Calculated properties

compound & space group & functional & result \\
\hline
CrB-type ScGa & - & DFT (r2SCAN) & shortest Ga–Ga distance 2.53 Å; Sc–Ga nearest-neighbor distance 2.86 Å \\
HfTiNbPt & P4mm & DFT (r2SCAN) & enthalpy of formation -0.56 eV/atom \\
TlMgMnBr5 & C2/c & r2SCAN+U+rVV10 & conduction-band effective mass at 7° from [101] 0.90 m_0; conduction-band effective mass at 11° from [10−1] 1.0 m_0; electron mass parallel to the b-axis 3.6 m_0 \\
La3MgAlTe7 & P63 & r2SCAN+rVV10 & hull distance 0.0 meV per atom; cohesive energy 4.46 eV/atom; volumetric mass density 5.91 g/cm^3; E_form (SOC) -1.466 eV/atom \\
ScHfRu2 & P4/mmm & DFT (r2SCAN) & principal component of the electric field gradient at the scandium site 0.30 ×10²¹ V/m²; EFG asymmetry parameter η at the Sc site 0.00; Sc NQCC (absolute value) 1.59 MHz; highest NQR transition frequency for Sc 0.341 MHz; principal component of the electric field gradient at the hafnium site -2.84 ×10²¹ V/m²; EFG asymmetry parameter η at the Hf site 0.00 \\
Ag2Br3 & C2/m & hybrid DFT (HSE06) & calculated energy band gap 0.00 eV \\
La3NiCu3 & Imm2 & DFT (r2SCAN) & Cu 3d PDOS per atom integrated over occupied states 9.7; mean energy of the filled copper 3d states measured from the Fermi level -3.23 eV \\
Sc5MgIn2 & Amm2 & DFT (r2SCAN) & plasma frequency ω_p 2.11 eV; r.m.s. Fermi speed 2.35 ×10⁵ m/s; ρ_0 × λ 29.2 ×10⁻¹⁶ Ω m²; minimum plasma energy ħω_p 1.75 eV; Drude plasma energy (maximum over directions) 2.30 eV; product of resistivity and electron mean free path along the most favourable axis 25.7 ×10⁻¹⁶ Ω m² \\